Relaxed structures from a DFT study of interstitial C near the interface of amorphous SiO2 on amorphous InGaZnO4

They can include metastable forms and reference structures, such as a clean host or a free molecule. Learned potentials proposed many of the starting structures, and made any amorphous part.

A periodic cell (CGa20In20O150Si35Zn20, charge +2), relaxed in r2SCAN:
246
Lattice="11 0 0 0 11 0 0 0 26.3236" pbc="T T T"
O 7.645 10.011 0.12
Si 9.338 10.048 0.123
O 6.925 1.919 0.304
O 1.405 7.681 0.349
O 4.512 3.014 0.382
O 9.842 0.504 0.474
Zn 8.956 2.133 0.545
O 1.827 3.127 0.635
Ga 6.368 0.238 0.716
In 5.365 6.02 0.835
O 9.538 6.059 0.767
O 2.232 10.79 0.787
C 1.242 4.282 0.973
O 6.626 7.615 1.145
O 9.915 8.989 1.254
In 8.628 7.427 1.964
Ga 0.701 8.461 1.984
Zn 4.05 3.257 2.158
O 0.883 4.336 2.193
O 8.913 3.108 2.25
In 1.859 0.817 2.428
O 4.525 5.21 2.545
O 6.222 10.863 2.498
O 2.387 8.032 2.849
Zn 5.13 9.274 2.942
Ga 10.473 3.372 3.093
O 10.687 7.245 3.133
O 5.854 2.771 3.206
O 0.759 10.047 3.198
O 3.621 10.555 3.308
O 0.346 1.825 3.384
O 3.116 2.238 3.473
Zn 7.749 2.329 3.547
Zn 3.604 6.732 3.609
O 8.104 8.457 3.744
Ga 5.75 4.528 3.863
O 7.208 5.593 3.951
Ga 2.335 9.452 4.045
Zn 7.505 10.245 3.995
In 5.006 0.981 4.092
Zn 0.636 5.883 4.229
O 5.094 7.868 4.204
O 8.578 0.766 4.417
O 10.345 4.396 4.621
In 10.702 0.476 4.828
O 2.438 5.798 4.777
In 9.895 8.16 4.867
Zn 6.844 7.327 4.989
O 5.984 10.503 5.19
Ga 2.628 2.127 5.319
O 1.821 0.499 5.414
O 7.302 3.056 5.533
O 4.857 4.561 5.462
In 8.394 4.866 5.57
O 2.754 8.877 5.716
O 4.369 1.851 5.945
O 10.728 9.697 5.879
O 8.642 6.9 5.98
O 0.248 6.904 6.069
Zn 4.887 9.084 6.056
O 1.941 3.502 6.343
Ga 3.212 4.952 6.262
O 10.226 1.788 6.434
In 8.097 1.295 6.534
Zn 10.956 3.585 6.529
Ga 1.871 7.535 6.637
Ga 5.654 3.426 6.77
O 6.233 7.852 6.968
O 8.249 10.385 7.31
In 2.034 10.452 7.272
O 9.53 4.716 7.373
O 3.026 6.351 7.412
Ga 10.025 6.593 7.542
O 6.21 1.732 7.646
O 6.721 4.832 7.595
O 4.23 10.075 7.649
Ga 4.561 0.88 7.746
Zn 10.091 9.765 7.756
O 4.09 3.888 7.918
Ga 7.535 8.797 7.903
O 2.782 1.266 8.136
O 1.573 8.589 8.189
O 9.234 8.077 8.34
Zn 5.732 6.543 8.425
Zn 10.438 1.618 8.539
O 8.559 2.188 8.527
Ga 2.461 3.025 8.467
O 0.38 10.952 8.529
Ga 7.992 3.988 8.7
O 0.607 3.251 8.759
O 0.418 6.138 8.763
In 2.321 6.935 9.442
Ga 6.798 1.441 9.497
O 4.372 7.593 9.49
O 6.873 9.139 9.597
O 5.02 0.694 9.721
Ga 10.811 4.68 9.679
In 4.779 9.568 9.84
O 6.64 3.282 9.941
Zn 4.857 4.072 9.917
O 8.979 4.924 9.96
Zn 0.941 9.668 10.08
O 3.148 3.01 10.258
O 6.306 6.085 10.409
O 3.51 5.524 10.593
O 2.854 10.114 10.784
O 7.669 0.678 10.898
O 10.305 10.363 10.881
In 3.139 1.12 11.043
In 8.368 9.613 10.987
O 1.398 7.998 11.085
O 0.57 4.987 11.328
Ga 7.947 5.855 11.253
Ga 4.802 6.709 11.339
O 9.767 2.519 11.406
Zn 2.378 4.245 11.556
O 8.948 7.341 11.671
Ga 10.574 0.911 11.891
In 7.746 2.62 11.898
O 1.273 1.629 11.986
O 4.802 8.507 12.013
O 5.688 2.515 12.34
In 0.159 6.929 12.372
Zn 10.569 3.854 12.592
O 7.6 4.638 12.588
In 2.715 8.941 12.767
O 7.609 9.491 12.916
O 3.595 1.12 13.103
O 4.592 5.732 13.07
O 2.209 6.879 13.381
O 9.919 0.071 13.455
Si 5.111 1.547 13.547
O 2.478 4.183 13.478
Ga 5.777 9.204 13.534
O 5.939 0.149 13.638
O 10.197 5.521 13.599
Zn 8.527 7.892 13.598
O 10.426 8.408 13.713
O 1.371 10.188 13.749
Zn 7.907 0.192 13.925
In 5.968 4.235 13.931
Si 3.139 5.641 13.9
In 1.9 2.061 14.032
O 8.22 2.123 14.041
O 10.857 2.719 14.12
Si 10.847 9.904 14.173
O 6.602 7.719 14.382
O 4.086 9.234 14.482
O 5.119 2.543 14.792
Si 9.482 2.593 14.984
Si 9.766 5.495 15.163
O 8.653 6.684 15.385
O 9.112 4.072 15.539
O 3.469 5.683 15.477
O 6.385 5.289 15.576
Si 6.996 6.738 15.627
O 10.396 10.052 15.74
O 2.054 2.044 16.011
O 0.075 5.766 16.046
Si 4.059 9.719 16.054
O 9.766 1.595 16.214
O 5.389 10.622 16.23
O 7.906 10.847 16.352
O 2.745 10.544 16.465
Si 9.517 0.059 16.649
Si 3.603 5.158 17.013
O 6.669 7.439 17.039
Si 2.454 1.005 17.15
O 4.367 3.76 17.066
O 4.234 8.478 17.054
Si 6.521 0.229 17.185
O 6.305 1.82 17.372
O 2.091 5.04 17.598
Si 0.592 5.635 17.563
Si 4.948 2.544 17.93
Si 5.269 7.536 17.858
O 3.786 1.419 17.995
O 4.473 6.143 17.967
O 1.269 0.875 18.244
O 0.578 7.142 18.165
O 9.855 10.856 18.202
O 10.58 4.698 18.416
O 6.536 10.543 18.648
Si 10.888 0.791 19.052
O 10.132 2.209 19.218
O 5.723 8.129 19.304
O 5.329 3.102 19.413
O 2.584 8.345 19.461
Si 1.172 7.558 19.595
Si 10.314 3.733 19.682
Si 5.909 9.662 19.843
O 3.051 4.045 20.323
O 4.401 10.098 20.278
O 1.447 6.21 20.433
O 0.161 8.521 20.412
O 0.158 0.16 20.508
O 9.021 4.245 20.544
Si 4.622 3.884 20.62
O 0.561 3.763 20.701
O 5.183 5.396 20.824
Si 3.319 9 20.754
Si 1.775 4.75 20.993
O 6.802 9.812 21.175
Si 0.574 9.822 21.299
O 4.002 7.78 21.6
O 2.168 9.74 21.622
Si 5.005 6.561 21.926
O 4.801 3.046 22.004
Si 8.662 4.001 22.095
O 7.397 3.032 22.234
O 6.491 7.115 22.181
O 1.994 4.934 22.588
O 6.034 0.828 22.745
O 10.818 9.804 22.714
Si 6.75 10.376 22.705
Si 6.031 2.425 22.838
O 9.933 3.359 22.863
O 8.32 5.382 22.939
O 8.905 8.004 22.901
Si 7.753 6.911 23.124
O 8.308 10.571 23.159
O 4.432 5.841 23.295
Si 9.44 9.453 23.434
O 6.007 9.378 23.723
Si 2.949 5.404 23.778
O 5.873 2.879 24.391
Si 10.477 3.636 24.351
O 0.799 2.733 24.62
O 2.322 6.699 24.557
O 10.636 5.23 24.657
O 7.344 6.915 24.726
O 3.032 4.116 24.791
O 9.74 9.384 25.025
O 2.837 9.405 25.082
O 2.959 1.305 25.155
Si 2.271 2.772 25.284
O 9.223 3.294 25.374
In 8.504 5.303 25.513
Si 2.686 7.872 25.637
In 6.173 8.599 25.56
Si 3.228 10.813 25.86
Si 5.938 3.071 25.978
O 4.219 7.491 26.185
O 4.837 10.592 26.222
O 6.595 4.563 26.303
Zn 0.435 5.929 26.292

A periodic cell (CGa20In20O150Si35Zn20, charge +2), relaxed in r2SCAN:
246
Lattice="11 0 0 0 11 0 0 0 26.3236" pbc="T T T"
Si 8.961 9.649 0.029
O 4.66 10.159 0.014
O 6.575 1.719 0.321
O 4.88 3.828 0.422
O 9.358 0.236 0.484
O 1.483 7.574 0.525
Ga 6.172 0.036 0.679
O 2.213 2.614 0.722
Zn 8.832 3.03 0.766
In 5.132 5.78 0.818
O 2.074 10.46 0.821
O 9.371 6.008 0.974
O 6.422 7.334 0.969
O 9.411 8.78 1.254
Zn 0.207 6.262 1.377
Ga 1.368 8.794 1.994
In 8.163 7.264 2.094
In 2.011 1.074 2.222
Zn 2.841 3.984 2.175
O 1.035 4.789 2.39
O 9.01 3.574 2.538
O 6.182 10.675 2.455
O 4.29 5.355 2.683
Zn 4.795 9.355 2.828
O 3.001 8.479 2.86
O 0.267 7.467 3.039
O 0.326 1.895 3.143
O 6.046 2.843 3.144
Ga 10.751 3.609 3.077
O 0.902 10.22 3.163
O 3.63 10.994 3.299
O 3.056 2.575 3.504
Zn 7.891 2.446 3.592
Ga 5.664 4.54 3.746
O 7.136 5.708 3.809
Zn 3.825 6.982 3.848
O 8.175 8.484 3.77
Zn 7.512 10.268 3.898
In 5.156 1.205 4.051
Zn 0.88 5.895 4.247
O 8.63 0.808 4.283
Ga 2.396 9.98 4.259
O 5.283 8.169 4.353
In 10.722 0.621 4.703
O 10.523 4.481 4.716
In 10.08 8.182 4.67
O 2.603 6.137 5.013
Zn 6.949 7.401 5.088
Ga 2.681 2.238 5.291
O 6.227 10.851 5.273
O 1.852 0.576 5.411
O 4.924 4.607 5.436
In 8.504 4.906 5.405
O 7.388 3.145 5.559
O 2.821 9.033 5.725
O 10.675 9.81 5.707
O 8.779 6.911 5.821
O 4.393 1.911 5.925
O 0.342 7.019 6.026
Zn 5.128 9.31 6.05
In 8.052 1.253 6.44
O 10.216 1.836 6.362
O 1.996 3.602 6.355
Ga 3.344 5.005 6.371
Ga 2.041 7.548 6.544
Zn 10.98 3.624 6.574
Ga 5.755 3.522 6.757
O 6.352 7.946 7.01
O 9.517 4.78 7.337
In 2.133 10.488 7.325
O 3.193 6.443 7.489
Ga 10.115 6.626 7.452
O 8.31 10.486 7.464
O 6.25 1.836 7.627
O 6.711 4.936 7.635
Zn 10.18 9.782 7.602
O 4.346 10.166 7.63
Ga 4.617 0.985 7.737
O 4.133 3.922 7.909
Ga 7.641 8.852 7.975
O 2.831 1.317 8.148
O 1.629 8.609 8.134
O 9.338 8.105 8.257
Zn 5.729 6.63 8.425
Zn 10.422 1.615 8.462
O 8.581 2.245 8.489
Ga 2.475 3.077 8.453
O 0.416 10.977 8.47
Ga 8.043 4.067 8.645
O 0.61 3.267 8.733
O 0.491 6.13 8.697
In 2.353 7.004 9.424
Ga 6.897 1.51 9.459
O 4.413 7.685 9.529
O 5.097 0.762 9.708
Ga 10.835 4.72 9.659
O 6.942 9.136 9.657
In 4.855 9.649 9.848
O 6.697 3.341 9.936
Zn 4.913 4.142 9.9
O 9.01 4.977 9.948
Zn 0.962 9.715 10.042
O 3.182 3.075 10.237
O 6.314 6.119 10.427
O 3.534 5.588 10.584
O 2.885 10.177 10.743
O 10.349 10.436 10.848
O 7.713 0.739 10.905
In 3.172 1.18 11.014
In 8.424 9.686 11.009
O 1.41 8.056 11.07
Ga 7.967 5.894 11.237
O 0.584 5.037 11.315
Ga 4.819 6.772 11.34
O 9.794 2.592 11.411
Zn 2.401 4.306 11.53
O 8.982 7.368 11.675
Ga 10.601 0.981 11.859
In 7.768 2.696 11.873
O 1.301 1.693 11.966
O 4.813 8.566 12.028
O 5.712 2.561 12.343
In 0.168 6.966 12.353
Zn 10.607 3.903 12.608
O 7.625 4.697 12.599
In 2.723 8.987 12.735
O 7.62 9.522 12.916
O 3.612 1.155 13.08
O 4.591 5.776 13.078
O 9.933 0.116 13.409
O 2.21 6.918 13.371
Si 5.122 1.585 13.539
O 2.475 4.217 13.456
Ga 5.78 9.243 13.546
O 5.942 0.182 13.641
O 10.247 5.559 13.633
Zn 8.537 7.918 13.594
O 10.437 8.45 13.684
O 1.383 10.237 13.725
Zn 7.917 0.244 13.842
In 5.97 4.27 13.908
Si 3.132 5.675 13.889
In 1.916 2.092 14.011
O 8.224 2.155 14.025
O 10.865 2.741 14.135
Si 10.855 9.949 14.132
O 6.61 7.76 14.386
O 4.073 9.245 14.48
O 5.114 2.579 14.786
Si 9.48 2.61 14.98
Si 9.762 5.513 15.177
O 8.647 6.705 15.386
O 9.101 4.088 15.535
O 3.426 5.687 15.477
O 6.37 5.318 15.565
Si 6.988 6.763 15.621
O 10.387 10.084 15.695
O 2.046 2.044 15.996
O 0.033 5.763 16.123
Si 4.03 9.715 16.05
O 9.728 1.604 16.217
O 5.363 10.613 16.228
O 7.888 10.822 16.375
O 2.715 10.537 16.467
Si 9.496 0.057 16.624
Si 3.576 5.138 16.999
O 6.638 7.45 17.038
Si 2.435 1.005 17.136
O 4.363 3.752 17.054
O 4.192 8.477 17.061
Si 6.5 0.209 17.182
O 6.298 1.803 17.362
O 2.074 4.981 17.61
Si 0.568 5.557 17.619
Si 5.231 7.522 17.844
Si 4.938 2.527 17.903
O 3.772 1.409 17.98
O 4.437 6.129 17.954
O 1.253 0.896 18.242
O 9.864 10.795 18.165
O 0.551 7.03 18.299
O 10.573 4.588 18.471
O 6.467 10.529 18.652
Si 10.878 0.716 19.038
O 10.069 2.101 19.268
O 5.672 8.095 19.303
O 5.317 3.071 19.398
O 2.571 8.224 19.573
Si 10.277 3.62 19.722
Si 1.172 7.417 19.719
Si 5.854 9.625 19.832
O 2.962 3.821 20.308
O 4.354 10.042 20.325
O 0.167 0.034 20.471
O 0.161 8.374 20.549
Si 4.541 3.779 20.601
O 9.01 4.132 20.637
O 1.468 6.063 20.551
O 0.491 3.626 20.777
O 4.959 5.331 20.824
Si 3.303 8.931 20.838
Si 1.745 4.564 21.046
O 6.769 9.763 21.156
Si 0.561 9.741 21.335
O 4.005 7.744 21.716
O 2.145 9.676 21.698
O 4.775 2.965 21.987
Si 4.903 6.438 21.983
Si 8.695 3.888 22.19
O 6.462 6.841 22.165
O 7.356 3.046 22.368
O 1.977 4.66 22.643
O 8.868 7.937 22.742
O 10.751 9.803 22.73
Si 6.652 10.294 22.69
O 6.009 0.779 22.77
Si 5.973 2.375 22.877
O 9.896 3.107 22.966
O 8.534 5.333 23.025
Si 7.766 6.815 23.05
O 8.204 10.463 23.184
O 4.333 5.726 23.363
Si 9.36 9.365 23.368
O 5.851 9.264 23.621
Si 2.892 5.135 23.862
O 5.749 2.843 24.409
Si 10.493 2.833 24.419
O 1.012 2.372 24.55
O 2.113 6.381 24.616
O 7.376 6.899 24.651
O 3.053 3.848 24.85
O 9.753 1.377 24.979
O 2.665 9.131 25.018
O 9.624 9.17 24.969
O 3.087 0.977 25.204
Si 2.384 2.467 25.425
In 8.703 5.504 25.441
In 5.888 8.393 25.438
O 10.128 4.008 25.451
Si 2.558 7.598 25.593
Si 3.099 10.476 25.87
Si 6.086 3.094 25.96
O 4.108 7.237 26.021
C 9.415 1.372 26.22
O 7.38 4.085 26.168
O 7.343 9.832 26.175

A periodic cell (CGa20In20O150Si35Zn20, charge +2), relaxed in r2SCAN:
246
Lattice="11 0 0 0 11 0 0 0 26.3236" pbc="T T T"
O 6.625 4.506 0.021
O 7.721 10.032 0.126
Si 9.379 9.992 0.164
O 6.984 1.844 0.252
O 4.567 2.892 0.354
O 2.094 3.381 0.418
O 1.457 7.619 0.416
O 9.958 0.443 0.644
Zn 8.939 2.107 0.578
O 9.444 6.057 0.733
Ga 6.384 0.204 0.776
In 5.431 5.996 0.914
O 2.296 10.789 0.868
C 1.108 3.041 1.196
O 6.643 7.638 1.183
O 9.942 8.887 1.232
In 0.822 0.827 1.786
O 0.609 4.019 1.833
In 8.597 7.384 2.041
Zn 4.001 3.195 2.113
Ga 0.703 8.417 2.101
O 8.827 3.007 2.279
O 4.487 5.194 2.535
O 6.315 10.855 2.541
O 2.306 8.119 2.988
Zn 5.188 9.236 2.98
O 0.626 10.106 3.12
O 5.843 2.763 3.186
Ga 10.348 3.371 3.159
O 10.629 7.18 3.152
O 3.766 10.464 3.311
O 3.119 2.253 3.459
O 0.284 1.874 3.557
Zn 7.675 2.242 3.602
Zn 3.544 6.797 3.656
Ga 5.696 4.508 3.847
O 8.094 8.448 3.788
O 7.185 5.561 3.943
Ga 2.291 9.735 4.036
In 4.925 0.994 4.066
Zn 7.472 10.224 4.109
O 5.11 7.812 4.228
Zn 0.594 5.857 4.315
O 8.579 0.731 4.473
O 10.266 4.425 4.642
O 2.415 5.678 4.69
In 10.682 0.464 4.918
In 9.87 8.137 4.909
Zn 6.822 7.28 5.032
Ga 2.558 2.116 5.189
O 5.963 10.564 5.258
O 1.843 0.418 5.379
O 4.847 4.568 5.468
O 7.263 3.01 5.553
In 8.309 4.838 5.624
O 2.729 8.902 5.67
O 10.763 9.651 5.898
O 4.3 1.849 5.962
O 8.621 6.87 6.008
Zn 4.849 9.092 6.023
O 0.242 6.885 6.082
Ga 3.169 4.912 6.229
O 1.9 3.445 6.334
O 10.194 1.763 6.504
In 8.049 1.258 6.572
Zn 10.926 3.555 6.566
Ga 1.867 7.574 6.608
Ga 5.599 3.386 6.755
O 6.21 7.843 6.973
O 8.268 10.327 7.273
In 2.027 10.433 7.28
O 9.504 4.688 7.39
O 2.989 6.337 7.354
O 6.702 4.8 7.583
Ga 10.015 6.556 7.561
Ga 4.526 0.862 7.708
O 6.172 1.714 7.669
O 4.215 10.051 7.657
Zn 10.096 9.716 7.777
O 4.049 3.879 7.909
Ga 7.524 8.771 7.905
O 2.758 1.222 8.189
O 1.557 8.568 8.188
Ga 2.429 2.992 8.441
Zn 5.719 6.522 8.412
O 9.221 8.04 8.357
O 0.364 10.923 8.541
Zn 10.4 1.583 8.583
O 8.517 2.157 8.561
Ga 7.959 3.962 8.714
O 0.578 3.218 8.767
O 0.406 6.099 8.771
In 2.309 6.907 9.414
Ga 6.744 1.433 9.528
O 4.356 7.574 9.475
O 6.863 9.153 9.59
O 4.989 0.674 9.738
Ga 10.793 4.645 9.693
In 4.759 9.552 9.824
Zn 4.815 4.054 9.893
O 6.6 3.281 9.951
O 8.96 4.893 9.971
Zn 0.93 9.651 10.092
O 3.115 3.001 10.245
O 6.311 6.1 10.399
O 3.503 5.512 10.586
O 2.837 10.092 10.79
O 7.646 0.678 10.919
O 10.293 10.355 10.894
In 3.124 1.104 11.018
In 8.352 9.617 10.983
O 1.39 7.973 11.072
O 0.562 4.971 11.333
Ga 7.941 5.85 11.253
Ga 4.798 6.699 11.325
O 9.769 2.505 11.413
Zn 2.371 4.233 11.552
O 8.95 7.331 11.673
Ga 10.572 0.897 11.907
In 7.75 2.623 11.902
O 1.27 1.613 11.992
O 4.799 8.495 12.007
O 5.696 2.512 12.352
In 0.152 6.919 12.365
Zn 10.575 3.84 12.601
O 7.594 4.637 12.592
In 2.715 8.93 12.756
O 7.607 9.484 12.916
O 3.597 1.108 13.082
O 4.589 5.725 13.062
O 2.207 6.875 13.379
O 9.923 0.059 13.474
Si 5.107 1.535 13.544
O 2.478 4.178 13.477
Ga 5.778 9.193 13.526
O 5.94 0.141 13.648
O 10.201 5.51 13.602
Zn 8.529 7.886 13.593
O 10.428 8.395 13.723
O 1.378 10.172 13.752
Zn 7.908 0.188 13.919
In 5.954 4.223 13.925
Si 3.139 5.638 13.893
In 1.914 2.052 14.026
O 8.228 2.118 14.049
O 10.866 2.708 14.127
Si 10.856 9.89 14.182
O 6.605 7.705 14.374
O 4.092 9.232 14.481
O 5.097 2.53 14.791
Si 9.492 2.586 14.99
Si 9.772 5.488 15.164
O 8.658 6.674 15.386
O 9.125 4.064 15.55
O 3.474 5.687 15.471
O 6.389 5.276 15.569
Si 7.001 6.724 15.617
O 10.427 10.045 15.757
O 2.071 2.045 16.007
O 0.084 5.763 16.045
Si 4.072 9.714 16.052
O 9.782 1.592 16.223
O 5.412 10.6 16.243
O 7.934 10.833 16.351
O 2.767 10.549 16.474
Si 9.542 0.056 16.653
Si 3.619 5.158 17.003
O 6.676 7.429 17.029
O 4.238 8.468 17.047
Si 2.477 1.015 17.149
O 4.391 3.765 17.051
Si 6.551 0.224 17.177
O 6.331 1.816 17.344
O 2.109 5.026 17.594
Si 0.616 5.639 17.554
Si 5.281 7.534 17.848
Si 4.98 2.548 17.904
O 3.812 1.432 17.992
O 4.481 6.142 17.968
O 0.628 7.155 18.14
O 9.878 10.87 18.211
O 1.293 0.896 18.25
O 10.603 4.719 18.429
O 6.588 10.56 18.653
Si 10.912 0.806 19.057
O 10.154 2.224 19.246
O 5.749 8.141 19.287
O 5.391 3.116 19.378
O 2.639 8.358 19.447
Si 1.229 7.566 19.566
Si 10.371 3.749 19.694
Si 5.952 9.669 19.832
O 4.448 10.124 20.265
O 3.139 4.059 20.355
O 1.51 6.211 20.39
O 0.216 8.521 20.394
O 0.192 0.162 20.51
Si 4.719 3.905 20.597
O 9.119 4.291 20.608
O 0.648 3.755 20.675
Si 3.376 9.016 20.737
O 5.275 5.423 20.784
Si 1.842 4.764 20.977
O 6.839 9.791 21.177
Si 0.627 9.821 21.282
O 4.093 7.809 21.576
O 2.22 9.742 21.61
Si 5.087 6.58 21.892
O 4.949 3.072 21.975
Si 8.779 4.003 22.152
O 6.588 7.095 22.182
O 7.548 2.99 22.273
O 2.015 4.995 22.572
O 6.105 0.821 22.744
O 10.878 9.779 22.703
Si 6.804 10.36 22.705
Si 6.145 2.419 22.829
O 10.074 3.402 22.909
O 8.979 7.978 23.007
O 8.39 5.358 23.052
O 8.369 10.557 23.144
O 4.492 5.863 23.248
Si 7.798 6.904 23.189
Si 9.508 9.46 23.445
Si 3.036 5.364 23.743
O 6.087 9.361 23.739
O 5.986 2.891 24.376
Si 10.611 3.581 24.415
O 0.919 2.644 24.63
O 3.224 3.971 24.58
O 2.406 6.59 24.636
O 10.779 5.152 24.796
O 7.349 6.889 24.774
O 9.855 9.48 25.035
O 3.049 1.188 25.122
O 2.872 9.323 25.149
Si 2.449 2.697 25.197
O 9.322 3.205 25.388
In 8.475 5.183 25.486
In 6.174 8.592 25.592
Si 2.752 7.788 25.692
Si 3.263 10.74 25.93
Si 5.986 3.014 25.971
Zn 0.194 6.281 26.239
O 4.277 7.439 26.236
O 4.887 10.492 26.268

A periodic cell (CGa20In20O150Si35Zn20, charge +3, net moment 1 μB), relaxed in r2SCAN:
246
Lattice="11 0 0 0 11 0 0 0 26.3236" pbc="T T T"
Si 8.976 9.683 0.02
O 4.652 10.151 0.042
O 6.569 1.722 0.33
O 4.875 3.83 0.434
O 9.343 0.269 0.498
O 1.482 7.557 0.534
Ga 6.167 0.039 0.69
O 2.205 2.602 0.73
Zn 8.829 3.064 0.78
In 5.148 5.78 0.833
O 2.059 10.445 0.834
O 9.37 6.016 0.96
O 6.416 7.352 0.991
O 9.465 8.816 1.237
Zn 0.212 6.237 1.363
In 8.197 7.32 2.044
Ga 1.33 8.789 1.99
In 1.992 1.063 2.226
Zn 2.841 3.972 2.161
O 1.03 4.777 2.398
O 6.153 10.678 2.47
O 9 3.585 2.564
O 4.276 5.354 2.691
Zn 4.761 9.349 2.812
O 2.963 8.476 2.877
O 0.234 7.452 3.037
Ga 10.747 3.601 3.087
O 0.32 1.889 3.166
O 6.025 2.829 3.162
O 0.87 10.209 3.175
O 3.604 10.984 3.321
O 3.047 2.57 3.509
Zn 7.869 2.435 3.583
Ga 5.633 4.526 3.759
O 7.099 5.684 3.849
Zn 3.809 6.978 3.849
O 8.159 8.477 3.757
Zn 7.492 10.26 3.889
In 5.132 1.192 4.061
Zn 0.866 5.895 4.237
O 8.608 0.802 4.274
Ga 2.369 9.956 4.26
O 5.258 8.183 4.361
In 10.692 0.612 4.711
O 10.522 4.47 4.731
In 10.059 8.171 4.67
O 2.582 6.136 5.023
Zn 6.926 7.386 5.069
Ga 2.649 2.225 5.282
O 6.237 10.865 5.3
O 1.815 0.569 5.43
O 4.884 4.58 5.449
In 8.495 4.888 5.367
O 7.357 3.136 5.589
O 2.788 9.031 5.743
O 10.614 9.805 5.719
O 8.756 6.896 5.818
O 4.349 1.879 5.947
O 0.317 7.013 6.032
Zn 5.116 9.312 6.053
In 7.989 1.217 6.425
O 10.155 1.821 6.377
O 1.966 3.576 6.374
Ga 3.309 4.992 6.372
Ga 2.017 7.536 6.546
Zn 10.937 3.607 6.577
Ga 5.733 3.51 6.76
O 6.33 7.942 7.013
O 9.46 4.766 7.338
In 2.103 10.479 7.327
Ga 10.071 6.615 7.438
O 3.172 6.43 7.497
O 8.27 10.501 7.532
Zn 10.138 9.774 7.61
O 4.327 10.163 7.639
Ga 4.585 0.983 7.743
O 6.214 1.837 7.657
O 6.638 4.91 7.705
O 4.092 3.901 7.913
Ga 7.61 8.845 7.991
O 1.603 8.6 8.149
O 2.805 1.287 8.233
O 9.303 8.091 8.265
Zn 10.373 1.595 8.446
Ga 2.43 3.068 8.438
Zn 5.678 6.629 8.402
O 8.535 2.236 8.54
O 0.386 10.967 8.475
Ga 8.015 4.057 8.648
O 0.567 3.249 8.731
O 0.451 6.118 8.691
In 2.313 6.987 9.419
Ga 6.877 1.497 9.482
O 4.38 7.682 9.528
O 5.077 0.752 9.742
Ga 10.807 4.706 9.654
O 6.907 9.13 9.678
Zn 4.875 4.157 9.84
In 4.823 9.645 9.838
O 6.644 3.314 10.017
O 8.98 4.96 9.957
Zn 0.913 9.673 10.017
O 3.144 3.079 10.235
O 6.292 6.128 10.429
O 3.51 5.587 10.575
O 2.849 10.14 10.741
O 10.292 10.405 10.828
In 3.082 1.153 10.905
O 7.657 0.752 10.984
In 8.376 9.664 11.035
O 1.383 8.042 11.078
Ga 7.954 5.93 11.202
O 0.564 5.032 11.308
Ga 4.787 6.785 11.308
O 9.805 2.595 11.407
Zn 2.388 4.306 11.526
O 8.959 7.391 11.682
Ga 10.55 0.95 11.82
O 1.258 1.636 11.933
In 7.801 2.724 11.871
O 4.786 8.555 12.042
In 0.149 6.953 12.354
O 5.716 2.65 12.517
Zn 10.631 3.896 12.617
O 7.647 4.727 12.579
In 2.691 8.977 12.731
O 3.591 1.147 13.004
O 7.581 9.504 12.959
O 4.554 5.778 13.063
O 9.912 0.106 13.396
O 2.445 4.189 13.449
O 2.181 6.903 13.384
Si 5.066 1.505 13.521
O 10.234 5.551 13.636
Zn 8.536 7.91 13.618
Ga 5.752 9.182 13.571
O 5.91 0.162 13.683
O 10.436 8.45 13.685
O 1.371 10.263 13.741
Zn 7.907 0.233 13.85
In 6.012 4.435 13.855
Si 3.094 5.647 13.886
In 1.837 1.991 13.959
O 8.197 2.151 14.015
O 10.841 2.726 14.145
Si 10.839 9.951 14.134
O 6.595 7.702 14.407
O 4.045 9.22 14.492
O 5.105 2.65 14.694
Si 9.448 2.602 14.98
Si 9.77 5.5 15.185
O 8.66 6.699 15.407
O 9.079 4.083 15.526
O 3.441 5.645 15.464
O 6.395 5.285 15.605
Si 7.007 6.744 15.663
O 10.362 10.084 15.692
O 2.203 1.969 15.909
O 0.051 5.719 16.12
Si 4.004 9.653 16.077
O 9.685 1.593 16.213
O 5.326 10.574 16.241
O 7.857 10.796 16.363
O 2.69 10.459 16.53
Si 9.464 0.044 16.627
O 4.37 3.682 16.991
Si 3.584 5.085 16.983
Si 2.434 0.963 17.125
O 6.652 7.419 17.077
O 4.194 8.398 17.055
Si 6.474 0.164 17.19
O 6.252 1.762 17.339
O 2.087 4.928 17.596
Si 0.584 5.521 17.621
Si 4.911 2.491 17.924
O 4.464 6.052 17.947
Si 5.231 7.465 17.869
O 3.739 1.38 18.014
O 1.181 0.95 18.146
O 9.828 10.789 18.166
O 0.576 6.999 18.283
O 10.584 4.561 18.473
O 6.453 10.489 18.656
Si 10.853 0.724 19.016
O 10.029 2.093 19.276
O 5.655 8.058 19.322
O 5.298 3.078 19.389
O 2.573 8.179 19.583
Si 10.273 3.607 19.734
Si 1.16 7.396 19.719
Si 5.838 9.594 19.847
O 2.961 3.842 20.31
O 4.337 10.015 20.319
O 0.214 0.034 20.424
O 0.147 8.378 20.516
Si 4.537 3.789 20.608
O 9.019 4.149 20.647
O 1.413 6.044 20.566
O 0.498 3.584 20.776
O 4.976 5.334 20.826
Si 3.292 8.904 20.848
Si 1.729 4.55 21.059
O 6.75 9.75 21.166
Si 0.555 9.739 21.308
O 3.996 7.729 21.736
O 2.131 9.651 21.697
O 4.773 2.968 21.985
Si 4.903 6.429 21.998
Si 8.691 3.9 22.198
O 6.455 6.851 22.181
O 7.353 3.054 22.366
O 1.967 4.647 22.654
O 8.864 7.952 22.748
O 10.728 9.829 22.688
Si 6.636 10.301 22.697
O 5.996 0.786 22.764
Si 5.971 2.381 22.88
O 9.894 3.123 22.974
O 8.527 5.345 23.035
Si 7.762 6.832 23.061
O 8.189 10.479 23.179
O 4.332 5.702 23.367
Si 9.352 9.389 23.356
O 5.84 9.278 23.639
Si 2.89 5.117 23.871
Si 10.491 2.842 24.426
O 5.753 2.85 24.413
O 1.001 2.359 24.561
O 2.118 6.363 24.63
O 7.378 6.915 24.663
O 3.051 3.826 24.855
O 9.727 1.401 24.988
O 2.665 9.117 25.033
O 9.634 9.217 24.956
O 3.079 0.961 25.217
Si 2.376 2.451 25.431
In 8.701 5.501 25.426
In 5.884 8.397 25.449
O 10.138 4.021 25.46
Si 2.562 7.582 25.605
Si 3.092 10.461 25.885
Si 6.08 3.097 25.966
O 4.113 7.228 26.035
C 9.401 1.403 26.231
O 7.37 4.099 26.18
O 7.35 9.83 26.201
